Nd4Cu5O11 [C2/m] | r²SCAN+U | mass per unit volume: 6.73 g/cm³ | energy above the lowest-energy combination of other phases: 33 meV per atom
iron silicide (Fe2Si3) [P-4c2] | DFT-r2SCAN | net magnetic moment μ: 0.0 μB/atom
AgTiVO5 [Pnma] | DFT-r2SCAN | formation energy from the elements: -2.4 eV/atom
nickel titanium nitride (NiTi7N8) [P2_1/m] | DFT-r2SCAN | elastic shear modulus: 106 GPa | elastic modulus (E): 281 GPa
lanthanum technetium oxide (La2Tc3O9) [P-3c1] | DFT-HSE06 | net magnetic moment μ: 0.0 μB/atom
lanthanum tin tantalum oxide (LaSnTaO6) [Pc] | r²SCAN+rVV10 | volume per atom: 13 Å³ per atom
CoPd5Si2 [P21/m], (110) surface | DFT-r2SCAN | E_surf: 1.5 J/m²
GaSbSe [P3m1] | r²SCAN+D4 | net magnetic moment μ: 0.0 μB/atom
Ba3Ru2P4 [P-1] | DFT-r2SCAN | net magnetic moment μ: 0.0 μB/atom
U4Co4GaAl intermetallic [Pmmm] | DFT-r2SCAN (remark: the magnetic order is undecided) | net magnetic moment μ: 0.0 μB/atom
HfP2Se7 [P1] | r²SCAN+rVV10 | mass per unit volume: 4.98 g/cm³ | energy above the lowest-energy combination of other phases: 44 meV per atom | cohesive energy (E_coh): 3.74 eV/atom
Mg3TiO5 [P63/mmc] | DFT-r2SCAN | volume per atom: 10 Å³ per atom